First-principles data

reaction Mo((CH3)3CN)2Cl* → Mo((CH3)3CN)2* + Cl* on Mo(110) | harmonic transition-state theory on rev-vdW-DF2 (remark: this method missed its lab check on barriers; the barrier may be too low, as DFT didn't follow the whole path) | log10(kf/s⁻¹) at 200 °C 10.5 | log10(kf/s⁻¹) at 300 °C 10.8 | log10(kf/s⁻¹) at 400 °C 11.0
AlH(hfac)(a) → AlH(a) + hfac(a) on the ruthenium (0001) surface, hfac: hexafluoroacetylacetonate | harmonic transition-state theory on optB88-vdW//rev-vdW-DF2 (remark: the same calculation in rev-vdW-DF2 missed its lab check on barriers) | log10(kf/s⁻¹) at 200 °C -0.1 | log10(kf/s⁻¹) at 300 °C 2.3 | log10(kf/s⁻¹) at 400 °C 4.0 | log10 of the backward rate constant in site⁻¹ s⁻¹ at 300 °C and unit coverages 11.4